When an O atom (bonded to 1 In, 1 Ga and 1 Zn; to 1 In, 1 Ga and 2 Zn without the defect; 3.85 Å from the defect) at interstitial H (charge +1; as a hydroxyl; nearest metals Zn at 2.4 Å, Ga at 2.4 Å, Zn at 2.6 Å, In at 2.7 Å and Ga at 2.8 Å) in a-In–Ga–Zn–O with cation ratio In:Ga:Zn = 1:1:4 is calculated with HSE06 on r²SCAN geometries (remark: such values missed their lab check; a learned potential made the glass; includes a lasting rearrangement of the glass), the quadrupole coupling C_Q of ¹⁷O is 5.39 MHz.

When the etch step (*Si)SiH3 + *Si-H → *Si-*Si + SiH4(g) (SiH4 leaving, with a neighbour's H; once the site has reacted with 2 H2) on Si(110), with one H on each top Si atom (1.25 nm² cell) is calculated with rev-vdW-DF2//r²SCAN+rVV10 (remark: r2SCAN+rVV10 missed its lab check on barriers; a higher saddle may lie on the way; the saddle covers only part of the step), the activation barrier is 1.30 eV.

When pentamolybdenum trisilicide (I4/mcm) (W5Si3-type phase, stretched in the [001] direction under uniaxial stress conditions) is calculated with RPBE, the true tensile stress (at 1% tensile strain) is 3.06 GPa, the true tensile stress (at 2.5% tensile strain) is 7.15 GPa, the true tensile stress (at 5% tensile strain) is 12.7 GPa and the true tensile stress (at 7.5% tensile strain) is 16.8 GPa.

When a Si–H defect pair (Si_Hf–H_i) in zircon-type hafnium orthosilicate (charge +1, atom: O with 2 Si at 1.67 to 1.69 Å and 1 Hf at 2.19 Å, 1.7 Å from the defect) is calculated with r²SCAN ΔSCF (remark: such values missed their lab check), the core-level O 1s binding-energy shift (relative to the perfect crystal) is 1.82 eV, the initial-state part of the O 1s shift (relative to the perfect crystal) is 1.44 eV and the final-state (screening) part of the O 1s shift (relative to the perfect crystal) is 0.38 eV.

When an interface-adjacent H interstitial in the HfO2/GaN(0001) heterostructure (HfO2/GaN(000-1) (N face) interface 2, 5.1 Å into the GaN, 1 N bonded at q = +1, 3 Ga bonded at q = -1) is calculated with r²SCAN (remark: one site in one model; shallow levels aren't counted), the stable charge across the gap of GaN is 1 e.

When the gas-phase oxidative addition Pt(CH2CHCH2)2 + CH3OH → PtH(CH2CHCH2)2(CH3O) is calculated with transition-state theory with Eckart tunneling on ωB97M-V//ωB97X-D3(BJ) (remark: this method missed its lab check on rates; may be far slower at low pressure), the log10 of the reaction probability per collision (100 °C, high-pressure limit) is -31.4, the log10 of the reaction probability per collision (200 °C, high-pressure limit) is -25.7, the log10 of the reaction probability per collision (300 °C, high-pressure limit) is -22.0 and the log10 of the reaction probability per collision (400 °C, high-pressure limit) is -19.4.

We ran r²SCAN on an O atom (bonded to 3 Ga; 3.68 Å from the defect) at an O vacancy with one H 2.9 Å away (charge -1; as H on metal; the missing O was bonded to 3 Ga; the metals nearest to the vacant site are Ga at 1.6 Å, Ga at 1.6 Å, Ga at 2.1 Å, Ga at 3.4 Å and Ga at 3.4 Å) in amorphous gallium zinc oxide with an atomic Ga:Zn ratio of 5:1 (remark: such values missed their lab check; a learned potential made the glass; metals trap two of the electrons) and found that its quadrupole coupling C_Q of ¹⁷O is 5.72 MHz and its field-gradient asymmetry η is 0.12.

We ran r²SCAN on migration of the Cd_Ca–Va_Ca pair in alpha-calcium fluoride (path: the lowest for long-range travel, charge -2) (remark: a rival form or path lies close; not checked against measurements) and found that its migration volume (positive if pressure raises the barrier) is 10.5 Å³, its slope of the migration barrier with tensile biaxial strain in the (001) plane (minimum over orientations) is -163 meV/%, its slope of the migration barrier with tensile biaxial strain in the (001) plane (maximum over orientations) is 17 meV/%, its slope of the migration barrier with tensile strain under uniaxial stress along [110] (minimum over orientations) is -59 meV/% and its slope of the migration barrier with tensile strain under uniaxial stress along [110] (maximum over orientations) is 68 meV/%.

When Mg substituting for Zn in zinc telluride (neutral charge state) is calculated with r²SCAN, the on-site force constant of Mg (in any direction) is 5.6 eV/Å².

We ran r²SCAN+rVV10 on the band of the Si-O stretch of O bonded to Si and Sn (mixed with the Sn-O stretch of O bonded to Si and Sn; one mode per cell) at the reacting site after the step O-SiMe3* + Sn(NMe2)4 → O-Sn(NMe2)3* + SiMe3(NMe2) (earlier: SiMe3(NMe2) binds at O-H and loses NMe2 as HNMe2) on hydroxylated α-cristobalite SiO2(101) (single silanols, 4.9 OH/nm²) (1.6 nm² supercell) (remark: not checked against measurements; the product may have lower forms) and found that its infrared intensity (per cell, field normal to the surface) is 230 km/mol.

We ran r²SCAN molecular dynamics on one impact of a neutral 50 eV Ar atom on clean (100) surface of MgO (0° incidence (along the surface normal), flight line 0.62 Å from O and 1.48 Å from Mg in the top plane, slab temperature 0 K, depth = distance below the highest host atom, negative if above) (remark: one trajectory, not a mean) and found that its kinetic energy of the projectile (at 24.6 fs) is 14.36 eV, its kinetic energy of the projectile (at 33.9 fs) is 7.74 eV, its kinetic energy of the projectile (at 88.4 fs) is 1.96 eV, its kinetic energy of the projectile (at 148.2 fs) is 2.13 eV, its kinetic energy of the projectile (at 192.1 fs) is 1.55 eV and its kinetic energy of the projectile (at 264.1 fs) is 1.49 eV.

When Ti on Hf's site next to interstitial H in HfO2 (Pca21) (charge 0, C1 symmetry, local vibrational mode: the 2nd highest of 3, a bend or wag of H across its bond to O) is calculated with PBEsol at r²SCAN's lattice, the harmonic wavenumber is 845 cm-1.